DFT results

Cl-substituted AlN(0001) (1.0 NH2 replaced per nm², top Al initially 75% NH2-capped and 25% NH3-capped), reaction NH2(surface) + 1/2 Cl2(g) → Cl(surface) + 1/2 N2(g) + H2(g), surface unit cell of 1.00 nm² by HSE06//r2SCAN+rVV10 (remark: not checked against measurements; the polar slab has an unscreened field) => mean reaction energy (from zero up to this coverage) -0.99 eV
aqueous cleavage of the Si-Si bond of SiH2-SiH2 in the ring SiH2(SiH2)5 (a cluster model of amorphous silicon) by water, associative reaction in pure water with 3 more waters included explicitly by ωB97M-V/SMD//B3LYP-D4 (remark: this method missed its lab check; in ωB97M-V/SMD it lies below a neighboring minimum, so is no barrier from that side) => Gibbs energy of the first transition state relative to the separated reactants (Si-O forms and 2 H transfers, 25 °C) 116.3 kJ/mol, Gibbs energy of the third transition state relative to the separated reactants (2 H transfers, 25 °C) 105.7 kJ/mol